single Pt atom on unsupported pristine trigonal-prismatic (1H) monolayer MoS2 at 6% equibiaxial tensile strain, saddle-point geometry for through-sheet diffusion
functional: r2SCAN+rVV10
energy penalty for distorting the sheet: 4.60 eV